Simulation summary

pristine (100) surface of TiN, reaction MoCl5 → MoCl4* + Cl* at a full inhibitor layer of acetylacetone (enol) (bound by Hacac → C5H7O2* + ½ H2; 3.4 per nm²), less one molecule per cell,, 1.78 nm² periodic slab model by rev-vdW-DF2//r2SCAN+rVV10 (remark: not checked against measurements) => E(adsorbed products) − E(separated reactants) -4.43 eV
gallium monoarsenide, Zr–vacancy pair moving on the Ga sublattice, path: the lowest for long-range travel, charge -2 by HSE06 (remark: a rival form or path lies close; the same calculation in r2SCAN missed its lab check) => lowest eigenvalue of the saddle-point elastic dipole tensor relative to the orientation-averaged ground state (positive for lattice expansion) -0.6 eV, middle eigenvalue of ΔP = P_saddle − ⟨P_ground state⟩, with ⟨ ⟩ the average over orientations (positive for lattice expansion) 4.0 eV, largest principal value of the saddle-point elastic dipole tensor relative to the orientationally averaged ground-state dipole tensor (positive for lattice expansion) 8.1 eV
clean (111) surface of copper, Ge atom (bonded to 3 Cu of the surface) of reacted GeCl2 (split into Ge (on Cu) and 2 × Cl (on Cu)), coverage = 1.14/nm2 by r2SCAN+rVV10 (remark: other products may be lower) => minimum Ge–Cu bond distance to the substrate 2.35 Å, longest adsorbate–surface Ge–Cu bond 2.36 Å, z − z(top heavy atom of the adsorbate-free surface) 1.8 Å
clean TiO2 anatase (101), ordered monolayer of the amine C6H7N (R-NH2 → RNH2*, R = phenyl), 3.45 × 10¹⁴ molecules/cm², 2 per cell by optB88-vdW on rev-vdW-DF2 geometries (remark: not checked against measurements) => reaction energy per molecule relative to the uncoated surface and gas-phase molecules (negative = favorable) -1.58 eV